First-principles data

Compound, Symmetry, Case, Method, Remark, Result, measured
Ge7C, P3m1, "(0001) biaxial strain, ε∥ = +1.6%, ε⊥ = 0", r2SCAN, -, strain energy 6.092 meV atom⁻¹; average in-plane stress (σxx + σyy)/2 (tensile > 0) 3.076 GPa, -
Co2Pt6Zn4Si3, Cmcm, -, PBE, -, largest on-site spin moment 1.490 μ_B, -
In6SbAs2P3, P31m, -2% biaxial strain in the (0001) plane, GFN1-xTB (tight binding), -, lowest q = 0 optical phonon frequency ν_opt (minus sign if imaginary) 16.14 1/cm, -
Cu3Au-type Pt3Sn, -, ε_biax = -1.5% in the (110) plane, PET-OMAD-S (machine-learned potential), without LO-TO splitting, top zone-centre optical mode 180 1/cm, -
ordered Cd0.5Hg0.5Br2, -, "nanosheet, +3.2% in-plane uniaxial strain perpendicular to the shortest lattice vector, other dimensions fixed", PBE, doubtful, direction-averaged hole mass mh (harmonic mean) 1.060 m₀, -
zincblende gallium arsenide, -, -, B3PW91, -, calculated electronic band gap 1.14 eV, "band gap 1.42 eV (298 K, direct)"
RhAl2, Fm-3m, -, LDA, -, D(E) averaged from about 0.2 eV below to about 0.2 eV above EF 0.472 states/eV per atom; mean Fermi speed 8.081 10⁵ m/s, -
ordered W0.5Mo0.5O3, P2_1/m, -, rVV10, without LO-TO splitting, top zone-centre optical mode 1012 1/cm, -